Calculated properties

TiSnS₂Se₂, sheet, strained -1% along both in-plane axes by GGA-PBE → density of states N(E) averaged over approximately EF ± 0.2 eV 0.150 states/eV per atom
ZnTiRh2 [Fm-3m] by r2SCAN+SOC (remark: doubtful) → density of states N(E) averaged over approximately EF ± 0.2 eV 0.130 states/eV per atom
TiSnTe₄ [P2/m, #10] by rev-vdW-DF2 → density of states N(E) averaged over approximately EF ± 0.2 eV 0.550 states/eV per atom
PtMoTe₄ [P-6m2, #187], biaxial ε∥ = +2%, (0001) plane by GGA-PBE → density of states N(E) averaged over approximately EF ± 0.2 eV 0.531 states/eV per atom
Ag3Co [Imm2], on the lattice of Ru3Co by GGA-PBEsol → density of states N(E) averaged over approximately EF ± 0.2 eV 0.812 states/eV per atom, mean carrier speed at the Fermi energy 2.959 10⁵ m/s, spin polarisation near the Fermi level -61.72 %, max. atomic spin moment ms 1.348 Bohr magnetons
Hf₂S [P6₃/mmc, #194], P = 8 GPa by GGA-PBE (remark: doubtful: the average over energy may be far from the value at the Fermi level itself, and can even change the other way) → density of states N(E) averaged over approximately EF ± 0.2 eV 0.398 states/eV per atom
ThPd₂Si₂ [I4/mmm, #139], biaxial ε∥ = +1.6%, (001) plane by GGA-PBEsol → density of states N(E) averaged over approximately EF ± 0.2 eV 0.439 states/eV per atom, E(ε) − E(0) 5.302 meV per atom, mean in-plane stress (negative in compression) 2.828 GPa
Zr2N [P42/mnm], +3.6% uniaxial strain along [001], other dimensions held by SCAN → density of states N(E) averaged over approximately EF ± 0.2 eV 0.482 states/eV per atom